DFT results

| compound | system | theory | remark | calculated first moment of the minority-spin Se p-derived in-gap band, measured from the VBM [eV] | calculated bottom of the minority-spin Se p level in the gap above the valence band edge [eV] | calculated upper edge of the minority-spin selenium p level in the band gap above the valence-band maximum [eV] | filling fraction of the minority-spin Se p state in the bandgap [%] | fraction of the minority-spin Se p in-gap state localized on Se [%] |
|---|---|---|---|---|---|---|---|---|
| Se-doped β-Ga2O3 (C2/m, 4.17% of Ga sites substituted, 1.6×10²¹ cm⁻³) | ordered neutral dopants, site CN = 4 (O neighbors), undoped-host lattice (r2SCAN), site sym. m, w/o SOC | LAK on r2SCAN geometries | not checked against measurements; another form is close in energy, and other methods may prefer it | 3.38 | 3.34 | 3.41 | 0.0 | 55 |